Calculated properties

Crystal  System  Method  Remark  Result
α-cristobalite SiO2 (101) with a trimethylsiloxy grafting density of 2.4 nm⁻² and a surface OH density of 2.4 nm⁻²  C atom (in a molecule with no bond to the surface; bonded to 4 C; one of 2 alike) of intact adsorbed 2,2,6,6-tetramethyl-3,5-heptanedione (enol), coverage = 0.61/nm2  r2SCAN ΔSCF on r2SCAN+rVV10 geometries  not checked against measurements; one of several forms of this termination  core-level C 1s binding-energy shift (relative to C bonded to 4 C in gaseous Hthd, a mean over 2 such atoms) -0.36 eV; initial-state part of the C 1s shift (relative to C bonded to 4 C in gaseous Hthd, a mean over 2 such atoms) 0.35 eV; final-state (screening) part of the C 1s shift (relative to C bonded to 4 C in gaseous Hthd, a mean over 2 such atoms) -0.71 eV
gaseous dimethyl ether (Me2O)  C atom (bonded to 3 H and O; one of 2 alike), isolated molecule  CCSD(T) with a fixed core hole on r2SCAN+rVV10 geometries  -  carbon 1s core-electron binding energy shift (ΔCEBE) from C bonded to 4 H in gaseous CH4 1.42 eV